DFT results

When a surface Ni atom (bonded to 4 Si, and to Cl of the adsorbate; 0.2 Å above the adsorbate-free surface's top heavy atom; one of 2 alike) beside intact adsorbed SiH2Cl2 on bare Pnma-NiSi(010) (shortest cell edge along b) (adsorption density 0.89 nm⁻²) is calculated with r²SCAN ΔSCF on r²SCAN+rVV10 geometries (remark: its lab check passed, but had no case like this; the thin slab distorts; the surface is metastable, as it has a lower form; at best metastable, as a reacted form is lower), the Ni 2p3/2 BE shift from the substrate signal is -0.87 eV, the Ni 2p3/2 XPS shift due to initial-state effects, measured from the substrate's own peak is -0.82 eV and the ΔBE_final(Ni 2p3/2) vs. substrate peak is -0.05 eV.